DFT results

## (101)-oriented alpha-cristobalite SiO2 with 4.9 Q3 Si-OH surface sites per nm², band of the antisymmetric Hf-Cl stretch of Cl bonded to Hf (one mode per cell) at the reacting site after the step Y-O-H* + HfCl4 → Y-O-HfCl3* + HCl (earlier: YCp3 binds at O-H and loses Cp as CpH, then H2O replaces the grafted group's Cp with OH, releasing CpH (twice)), A_cell = 1.6 nm²
rev-vdW-DF2 results
remark: such values missed their lab check in r2SCAN+rVV10; one OH had gained or lost an atom beforehand, which the equation doesn't show; the product may have lower forms; less sure, as it couples to atoms that were held
harmonic frequency: 348 cm⁻¹

## hydroxylated m-HfO2(-111) with 2.3 terminal and 2.3 bridging OH groups per nm², band of the bend of OH bonded to two Hf (the higher in wavenumber of 2 such; 2 modes per cell) at the reacting site before the step O-H* + Si2Cl6 → O-Si(SiCl3)Cl2* + HCl (SiCl3 = trichlorosilyl), A_cell = 1.3 nm²
r2SCAN+rVV10 results
remark: such values missed their lab check in r2SCAN+rVV10
intensity-weighted ⟨ν̃_harm⟩: 1084 cm⁻¹
harmonic wavenumber ν̃ of the deuterated analogue (D instead of H): 786 cm⁻¹

## amorphous InGaZnO4 with a surface OH density of 6.9 nm⁻², band of the O-H stretch of hydrogen-bonded OH bonded to Hf and In (one mode per cell) at the reacting site before the step O-H* + O-HfCl3* → (O)2HfCl2* + HCl (earlier: HfCl4 binds at O-H and loses Cl as HCl), A_cell = 1.2 nm²
rev-vdW-DF2 results
remark: such values missed their lab check in r2SCAN+rVV10; one small patch, and a learned potential made the glass
harmonic frequency: 2900 cm⁻¹

## clean Ru(0001), band of the skeletal bend at Ru bonded to C and 9 Ru (mixed with the skeletal bend at CH2 bonded to C and three Ru; antisymmetric Ru-C stretch of CH2 bonded to C and three Ru; one mode per cell) at the reacting site before the step Et* → CH2=CH2* + H* (earlier: Et is adsorbed alone), A_cell = 1.0 nm²
PBEsol results
remark: such values missed their lab check in r2SCAN+rVV10
harmonic frequency: 331 cm⁻¹

## β-Si3N4(0001) with 6.0 NH2 and 6.0 NH per nm², band of the rock of CH2 bonded to C and N (mixed with the rock of CH3 bonded to C; the lower in wavenumber of 2 such; one mode per cell) at the reacting site before the step N-Hf(NH2)(NEtMe)2* + NH3 → N-Hf(NH2)2(NEtMe)* + HNEtMe (earlier: Hf(NEtMe)4 binds at N-H and loses NEtMe as HNEtMe, then NH3 replaces the grafted group's NEtMe with NH2, releasing HNEtMe), 1.5 nm² cell
rev-vdW-DF2 results
remark: such values missed their lab check in r2SCAN+rVV10
harmonic frequency: 784 cm⁻¹

## hydroxylated α-Al2O3(0001) surface with 15.3 bridging OH groups per nm², band of the C-H stretch of CH bonded to two C and Ru (the higher in wavenumber of 2 such; one mode per cell) at the reacting site after the step Ru(chd)(CO)3 → Ru(chd)(CO)2* + CO (chd = 1,3-cyclohexadiene), A_cell = 1.4 nm²
rev-vdW-DF2 results
remark: such values missed their lab check in r2SCAN+rVV10; the product may have lower forms
harmonic frequency: 3076 cm⁻¹